DFT results

crystal; system; functional; remark; gas-phase electronic part of the Gibbs energy barrier at 25 °C [kJ/mol]; continuum solvation part of the Gibbs energy barrier at 25 °C [kJ/mol]; zero-point part of the Gibbs energy barrier at 25 °C [kJ/mol]; thermal enthalpy part of the Gibbs energy barrier at 25 °C [kJ/mol]; entropic (-TΔS) part of the Gibbs energy barrier at 25 °C [kJ/mol]
aqueous cleavage of the Ge-O bond of Ge(OH)3-OGe(OH)3 (a cluster model of GeO2) by oxalic acid; microsolvated by 3 extra waters, 1 mol/L etchant, associative route; ωB97M-V/SMD//B3LYP-D4; this method missed its lab check; -21.2; -10.2; 17.1; -8.0; 76.3
aqueous oxidation of the Si-H bond of Si(CH3)3-H (a cluster model of hydrogen-rich SiC or SiCO) by HO2⁻; stepwise oxidation mechanism, 3 additional explicit waters, etchant concentration 1 mol/L; ωB97M-V/SMD//B3LYP-D4; this method missed its lab check; 54.4; 18.3; -8.0; 2.7; 44.2
reaction of H3PO4 with the zirconium silicate model compound Zr(OSiH3)2(OH)-OSiH3 to break the Zr–O bond under aqueous conditions; plus 3 explicit H2O, etchant conc. 1 M, route beginning with attachment of the incoming group to the metal; ωB97M-V/SMD//B3LYP-D4; "this method missed its lab check; the metal has fewer neighbors than in many solids, so may react far more easily than its film; the metal may hold too few waters; ωB97M-V's barriers on metals are below measured ones; forms with a further bridge, which can be much lower, were left out"; 189.6; -136.8; -1.3; -0.3; 0.9
Si–Si scission by aqueous NH4⁺/HF2⁻ in SiH(SiH3)(OH)-SiH3 (Si cluster model); extra explicit H2O: 3, etchant: 1 mol/L, preassociated, mechanism: associative; ωB97M-V/SMD//B3LYP-D4; this method missed its lab check; 78.9; -55.9; 4.5; 0.4; 48.2
the aqueous cleavage of the Si-N bond of Si(NH2)3-NHSiH3 (a cluster model of silicon nitride) by HF with H3PO4; 3 further explicit waters, etchant at 1 mol/L, its parts already together, associative path; ωB97M-V/SMD//B3LYP-D4; "this method missed its lab check; probably overstates the barrier, as another protonated group would leave first; a deeper minimum may come first, from which it would be higher; ωB97M-V's Si-N barriers are far below those from measured etch rates"; 204.7; -149.7; -4.3; -1.7; 1.7
aqueous Ge(OH)3-OGe(OH)3 + OH⁻ reaction (Ge–O cleavage, GeO2 cluster model); no additional explicit H2O molecules, 1 mol/L etchant, associative route; ωB97M-V/SMD//B3LYP-D4; "this method missed its lab check; with so few waters the barrier may be far off"; 37.6; -1.0; -2.6; -0.9; 0.3
the aqueous cleavage of the Hf-O bond of Hf(OH)3-OHf(OH)3 (a cluster model of HfO2) by H3PO4; no further explicit waters, etchant at 1 mol/L, a path on which the metal first binds the new group; ωB97M-V/SMD//B3LYP-D4; "this method missed its lab check; the metal has fewer neighbors than in many solids, so may react far more easily than its film; the metal may hold too few waters; ωB97M-V's barriers on metals are below measured ones; forms with a further bridge, which can be much lower, were left out"; 95.1; -28.8; -3.1; -2.5; 4.1
the aqueous cleavage of the Si-O bond of SiH(SiH3)2-OH (a cluster model of silicon) by acid hydrolysis with H3O⁺; 3 further explicit waters, etchant at 1 mol/L, associative path; ωB97M-V/SMD//B3LYP-D4; "this method missed its lab check; probably too high, as the hydronium must stay beside the bond"; -43.7; 38.9; 4.5; -2.1; 56.0
Si–C bond breaking by HF molecules in aqueous solution for SiF3–C6H5, a cluster model of an unexposed or plasma-treated low-k dielectric film; microsolvated by 3 extra waters, 1 mol/L etchant, associative route; ωB97M-V/SMD//B3LYP-D4; this method missed its lab check; 84.9; -25.2; -2.2; 0.2; 53.4
the aqueous cleavage of the Si-N bond of Si(OH)2F-NHSiH3 (a cluster model of silicon nitride) by H2F3⁻; 3 further explicit waters, etchant at 1 mol/L, associative path; ωB97M-V/SMD//B3LYP-D4; "this method missed its lab check; ωB97M-V's Si-N barriers are far below those from measured etch rates"; -59.4; 33.6; 11.7; -0.1; 55.6